cubic K2LaNpO6 (Fm-3m, no. 225) by r²SCAN shifted to the HSE06 gap => RI (long-wavelength limit) 1.98, optical dielectric constant 3.93, n at 589 nm 2.05, Vd 20, threshold energy for direct absorption of 1 per micrometer 4.13 eV, calculated onset energy in excess of the band gap Eg 0.97 eV
tetragonal CsTlGeBr4 (I4mm, no. 107) by r²SCAN+rVV10 shifted to the HSE06 gap => RI (long-wavelength limit) 2.31, optical dielectric constant 5.35, n at 589 nm 2.43, Δn(λ → ∞) 0.276, Δn at 589 nm 0.294, threshold energy for direct absorption of 1 per micrometer 1.65 eV
GdAgO2 (P63/mmc) by r²SCAN shifted to the HSE06 gap => RI (long-wavelength limit) 2.11, optical dielectric constant 4.43, n at 589 nm 2.18, Δn(λ → ∞) 0.071, Δn at 589 nm 0.093, Vd 19
monoclinic AgAlGe2O6 (C2/c, no. 15) by r²SCAN shifted to the HSE06 gap => RI (long-wavelength limit) 1.71, optical dielectric constant 2.93, n at 589 nm 1.74, Δn(λ → ∞) 0.025, Δn at 589 nm 0.024, Vd 43
monoclinic C11H18O3S2 (P21, no. 4) by r²SCAN+rVV10 shifted to the HSE06 gap => RI (long-wavelength limit) 1.68, optical dielectric constant 2.81, n at 589 nm 1.69, Δn(λ → ∞) 0.035, Δn at 589 nm 0.036, Vd 52
CsGd2F7 (Cmmm) by r²SCAN shifted to the HSE06 gap => RI (long-wavelength limit) 1.47, optical dielectric constant 2.17, n at 589 nm 1.48, Δn(λ → ∞) 0.009, Δn at 589 nm 0.009, Vd 99
monoclinic Ag2PdCr2S6 (C2/m, no. 12) by r²SCAN shifted to the HSE06 gap => RI (long-wavelength limit) 3.08, optical dielectric constant 9.46, n at 589 nm 3.71, Δn(λ → ∞) 0.265, Δn at 589 nm 0.542, threshold energy for direct absorption of 1 per micrometer 1.73 eV
monoclinic BaAg(CO3)2 (C2/c, no. 15) by r²SCAN shifted to the HSE06 gap => RI (long-wavelength limit) 2.26, optical dielectric constant 5.10, n at 589 nm 1.91, Δn(λ → ∞) 0.853, Δn at 589 nm 1.841, threshold energy for direct absorption of 1 per micrometer 1.58 eV
triclinic Ba2MoO5 (P1, no. 1) by r²SCAN shifted to the HSE06 gap => RI (long-wavelength limit) 1.89, optical dielectric constant 3.58, n at 589 nm 1.94, Δn(λ → ∞) 0.067, Δn at 589 nm 0.077, Vd 27
triclinic C11H10N2O4 (P-1, no. 2) by r²SCAN+rVV10 shifted to the HSE06 gap => RI (long-wavelength limit) 1.76, optical dielectric constant 3.10, n at 589 nm 1.82, Δn(λ → ∞) 0.443, Δn at 589 nm 0.533, Vd 16
orthorhombic Nb(O2)F5 (Imm2, no. 44) by r²SCAN+rVV10 shifted to the HSE06 gap => RI (long-wavelength limit) 1.53, optical dielectric constant 2.34, n at 589 nm 1.55, Δn(λ → ∞) 0.010, Δn at 589 nm 0.012, Vd 49
cubic Na6PbBr8 (Fm-3m, no. 225) by r²SCAN shifted to the HSE06 gap with spin–orbit coupling => RI (long-wavelength limit) 1.83, optical dielectric constant 3.36, n at 589 nm 1.89, Vd 19, threshold energy for direct absorption of 1 per micrometer 4.13 eV, calculated onset energy in excess of the band gap Eg 0.34 eV
orthorhombic K2ZnSn (Cmcm, no. 63) by r²SCAN shifted to the HSE06 gap => RI (long-wavelength limit) 3.14, optical dielectric constant 9.89, n at 589 nm 4.53, Δn(λ → ∞) 0.702, Δn at 589 nm 1.573, threshold energy for direct absorption of 1 per micrometer 0.97 eV
rhombohedral Cs4ErY3Se8 (R-3m, no. 166) by r²SCAN+rVV10 shifted to the HSE06 gap => RI (long-wavelength limit) 2.27, optical dielectric constant 5.18, n at 589 nm 2.42, Δn(λ → ∞) 0.061, Δn at 589 nm 0.087, threshold energy for direct absorption of 1 per micrometer 3.34 eV
monoclinic Ra2AmF8 (C2/m, no. 12) by r²SCAN shifted to the HSE06 gap => RI (long-wavelength limit) 1.62, optical dielectric constant 2.62, n at 589 nm 1.63, Δn(λ → ∞) 0.040, Δn at 589 nm 0.043, Vd 52
orthorhombic FeV2O5 (Cmcm, no. 63) by r²SCAN+U shifted to the HSE06 gap => RI (long-wavelength limit) 2.65, optical dielectric constant 7.03, Δn(λ → ∞) 0.665, Δn at 589 nm 2.280, threshold energy for direct absorption of 1 per micrometer 1.56 eV, calculated onset energy in excess of the band gap Eg 0.17 eV
tetragonal CsSrH2F (P4/mmm, no. 123) by r²SCAN shifted to the HSE06 gap => RI (long-wavelength limit) 1.64, optical dielectric constant 2.69, n at 589 nm 1.68, Δn(λ → ∞) 0.003, Δn at 589 nm 0.005, Vd 25
triclinic C12H14N2S6 (P-1, no. 2) by r²SCAN+rVV10 shifted to the HSE06 gap => RI (long-wavelength limit) 2.33, optical dielectric constant 5.42, n at 589 nm 2.63, Δn(λ → ∞) 1.029, Δn at 589 nm 1.865, threshold energy for direct absorption of 1 per micrometer 1.73 eV
double perovskite La2MnCrO6 by r²SCAN+U shifted to the HSE06 gap => RI (long-wavelength limit) 2.23, optical dielectric constant 4.98, n at 589 nm 2.34, Δn(λ → ∞) 0.057, Δn at 589 nm 0.086, threshold energy for direct absorption of 1 per micrometer 2.57 eV
RbEuCl3 (R3c) by r²SCAN+rVV10 shifted to the HSE06 gap => RI (long-wavelength limit) 1.63, optical dielectric constant 2.65, n at 589 nm 1.66, Δn(λ → ∞) 0.011, Δn at 589 nm 0.012, Vd 26
tetragonal SrSnF4 (P4/nmm, no. 129) by r²SCAN+rVV10 shifted to the HSE06 gap => RI (long-wavelength limit) 1.76, optical dielectric constant 3.11, n at 589 nm 1.81, Δn(λ → ∞) 0.088, Δn at 589 nm 0.113, Vd 21
monoclinic Co2F5 (Cc, no. 9) by r²SCAN+U shifted to the HSE06 gap => RI (long-wavelength limit) 1.72, optical dielectric constant 2.95, n at 589 nm 2.13, Δn(λ → ∞) 0.194, Δn at 589 nm 0.666, threshold energy for direct absorption of 1 per micrometer 2.08 eV
monoclinic C11H12O5 (Cc, no. 9) by r²SCAN+rVV10 shifted to the HSE06 gap => RI (long-wavelength limit) 1.67, optical dielectric constant 2.79, n at 589 nm 1.70, Δn(λ → ∞) 0.132, Δn at 589 nm 0.149, Vd 34
monoclinic KLiTlBr3 (P21/m, no. 11) by r²SCAN+rVV10 shifted to the HSE06 gap => RI (long-wavelength limit) 1.79, optical dielectric constant 3.20, n at 589 nm 1.84, Δn(λ → ∞) 0.044, Δn at 589 nm 0.051, Vd 24